1. Y/V co-substituted ZrO₂ (monoclinic, P21/c) with cation fractions of 9.38% and 9.38%, respectively, relaxed lattice parameters and positions (zero stress), one Zr₂₆Y₃V₃O₆₄ SQS, no configurational averaging: DFT (LDA) mean static permittivity (at fixed strain) 23.1, lowest principal static permittivity (at fixed strain) 18.5, middle principal static permittivity (at fixed strain) 24.6, highest principal static permittivity (at fixed strain) 26.1
2. tetragonal (P42/nmc) ZrO2 with Tm on 12.5% of the cation sites and compensating vacancies on 3.12% of the O sites, stress-free, one quasi-random Zr28Tm4O62 cell: DFT-PBEsol (remark: the same calculation in r2SCAN+rVV10 missed its lab check) mean static permittivity (at fixed strain) 35.7, lowest principal static permittivity (at fixed strain) 27.1, middle principal static permittivity (at fixed strain) 38.5, highest principal static permittivity (at fixed strain) 41.4
3. P42/nmc-phase HfO₂ whose cation sites are 6.25% La and whose O sites are 1.56% vacant, the vacancies compensating the dopant, in-plane lattice fixed to the polar phase's (001) plane at -3% biaxial strain, most stable orientation of this phase, one Hf₃₀La₂O₆₃ special quasirandom structure: DFT-PBEsol (remark: the same calculation in r2SCAN+rVV10 missed its lab check; the tetragonal cell is distorted, and is tetragonal only on average) mean static permittivity (at fixed strain) 44.3, static permittivity normal to the film (at fixed strain, with its fourfold axis in the film's plane) 70.7, lowest principal static permittivity (at fixed strain) 25.4, middle principal static permittivity (at fixed strain) 30.6, highest principal static permittivity (at fixed strain) 76.7
4. polar orthorhombic ZrO₂ (space group 29) with cation-site Dy at 6.25% and compensating O vacancies on 1.56% of the O sublattice, relaxed lattice parameters and positions (zero stress), one Zr₃₀Dy₂O₆₃ SQS, no configurational averaging: DFT-PBEsol mean static permittivity (at fixed strain) 26.6, static permittivity along the long axis a (at fixed strain) 22.4, static permittivity along b (at fixed strain) 28.4, static permittivity along the polar axis c (at fixed strain) 29.1
5. baddeleyite-type (P21/c) ZrO₂ with 1.56% of O sites left empty and no charge compensation of the vacancies, epitaxially constrained to the polar phase's +2% biaxially strained (001) plane, in its own most stable orientation, Zr₃₂O₆₃ cell: r2SCAN+rVV10 (remark: not checked against measurements) mean static permittivity (at fixed strain) 19.5, static permittivity normal to the film (at fixed strain, with its long axis in the film's plane and its twofold axis in the film's plane) 22.2, mean optical permittivity 5.04, lowest principal static permittivity (at fixed strain) 16.4, middle principal static permittivity (at fixed strain) 19.9, highest principal static permittivity (at fixed strain) 22.3
6. Ge-doped m-Hf₀.₅Zr₀.₅O₂ (P21/c), 6.25 cat% Ge, in-plane lattice fixed to the polar phase's (111) plane at +3% biaxial strain, most stable orientation of this phase, one Hf₁₅Zr₁₅Ge₂O₆₄ special quasirandom structure: r2SCAN+rVV10 (remark: not checked against measurements) mean static permittivity (at fixed strain) 20.0, static permittivity normal to the film (at fixed strain, with its long axis at about 55° to the film's normal, its twofold axis at about 55° to the film's normal and the normal within its obtuse angle) 19.8, mean optical permittivity 4.82, lowest principal static permittivity (at fixed strain) 16.5, middle principal static permittivity (at fixed strain) 20.6, highest principal static permittivity (at fixed strain) 23.0
7. anatase TiO₂:In,H (1 In replacing Ti, 1 interstitial H, 8-formula-unit cell), most stable configuration found, fully relaxed cell, monoclinic Cm, parent anatase axes with a ≤ b, monodomain, constant strain, T = 0 K: DFT (LDA) (remark: the same calculation in r2SCAN+rVV10 missed its lab check) mean static permittivity 44.5, static permittivity along a 61.1, static permittivity along b 47.8, static permittivity along c 24.5
8. ferroelectric Pca21-phase Hf₀.₅Zr₀.₅O₂ with uncompensated V_O (1.56% of O sites), (001) film, -2% epitaxial strain, one Hf₁₆Zr₁₆O₆₃ SQS supercell: r2SCAN+rVV10 (remark: not checked against measurements) mean static permittivity (at fixed strain) 21.5, static permittivity normal to the film (at fixed strain) 23.1, mean optical permittivity 5.09, static permittivity along the long axis a (at fixed strain) 18.9, static permittivity along b (at fixed strain) 22.5, static permittivity along the polar axis c (at fixed strain) 23.1
9. La/Ta co-substituted ZrO₂ (monoclinic, P21/c) with cation fractions of 6.25% and 6.25%, respectively, in-plane lattice fixed to the polar phase's (001) plane at -2% biaxial strain, most stable orientation of this phase, one Zr₂₈La₂Ta₂O₆₄ special quasirandom structure: r2SCAN+rVV10 (remark: not checked against measurements) mean static permittivity (at fixed strain) 20.1, static permittivity normal to the film (at fixed strain, with its long axis along the film's normal and its twofold axis in the film's plane) 17.0, mean optical permittivity 4.96, lowest principal static permittivity (at fixed strain) 16.7, middle principal static permittivity (at fixed strain) 21.2, highest principal static permittivity (at fixed strain) 22.3
10. polar orthorhombic Hf₀.₅Zr₀.₅O₂ (space group 29) with cation-site Lu at 12.5% and compensating O vacancies on 3.12% of the O sublattice, relaxed lattice parameters and positions (zero stress), one Hf₁₄Zr₁₄Lu₄O₆₂ SQS, no configurational averaging: DFT-PBEsol mean static permittivity (at fixed strain) 25.8, static permittivity along the long axis a (at fixed strain) 21.5, static permittivity along b (at fixed strain) 25.8, static permittivity along the polar axis c (at fixed strain) 30.1
11. La,W-codoped polar orthorhombic Hf₀.₅Zr₀.₅O₂ (Pca2₁) with 12.5% La and 6.25% W on the cation sites, relaxed lattice parameters and positions (zero stress), one Hf₁₃Zr₁₃La₄W₂O₆₄ SQS, no configurational averaging: hybrid DFT (HSE06) mean static permittivity (at fixed strain) 29.2, static permittivity along the long axis a (at fixed strain) 21.5, static permittivity along b (at fixed strain) 34.5, static permittivity along the polar axis c (at fixed strain) 31.6
12. Pca2_1 ZrO₂:(Al,Sc) with 6.25% Al and 6.25% Sc on the cation sublattice and 3.12% charge-compensating V_O on the O sublattice, relaxed lattice parameters and positions (zero stress), one Zr₂₈Al₂Sc₂O₆₂ SQS, no configurational averaging: hybrid DFT (HSE06) (remark: the polar phase is strongly distorted; a more distorted form of the stress-free polar phase is lower; linear only in small fields) mean static permittivity (at fixed strain) 30.7, static permittivity along the long axis a (at fixed strain) 20.3, static permittivity along b (at fixed strain) 28.1, static permittivity along the polar axis c (at fixed strain) 43.6
13. RP-phase Sr₂TiO₄ co-doped with 2 La at the Sr site and 2 Al at the Ti site per 4 f.u., lowest arrangement found, stress-free, space group Pmma, the ideal Ruddlesden-Popper cell's axes a ≤ b, single domain at 0 K and fixed strain: DFT (LDA) (remark: the same calculation in r2SCAN+rVV10 missed its lab check) mean static permittivity 25.4, static permittivity along a 28.8, static permittivity along b 28.8, static permittivity along c 18.8
14. P42/nmc-phase Hf₀.₂₅Zr₀.₇₅O₂ whose cation sites are 3.12% Sr and whose O sites are 1.56% vacant, the vacancies compensating the dopant, relaxed lattice parameters and positions (zero stress), one Zr₂₄Hf₇SrO₆₃ SQS, no configurational averaging: DFT (LDA) (remark: the same calculation in r2SCAN+rVV10 missed its lab check) mean static permittivity (at fixed strain) 39.0, lowest principal static permittivity (at fixed strain) 31.5, middle principal static permittivity (at fixed strain) 37.0, highest principal static permittivity (at fixed strain) 48.4
15. Ti-doped t-Hf₀.₅Zr₀.₅O₂ (P42/nmc, 6.25% Ti on cation sites), in-plane lattice fixed to the polar phase's (111) plane at 0% biaxial strain, most stable orientation of this phase, one Hf₁₅Zr₁₅Ti₂O₆₄ special quasirandom structure: r2SCAN+rVV10 (remark: this method missed its lab check; the tetragonal cell is distorted, and is tetragonal only on average) mean static permittivity (at fixed strain) 52.2, static permittivity normal to the film (at fixed strain, with its fourfold axis at about 55° to the film's normal) 39.1, lowest principal static permittivity (at fixed strain) 18.7, middle principal static permittivity (at fixed strain) 45.3, highest principal static permittivity (at fixed strain) 92.7
16. monoclinic HfO₂, space group P21/c, doped with praseodymium (6.25% of cation sites) and containing 1.56% compensating oxygen vacancies, relaxed lattice parameters and positions (zero stress), one Hf₃₀Pr₂O₆₃ SQS, no configurational averaging: DFT (LDA) mean static permittivity (at fixed strain) 17.9, lowest principal static permittivity (at fixed strain) 14.8, middle principal static permittivity (at fixed strain) 18.6, highest principal static permittivity (at fixed strain) 20.2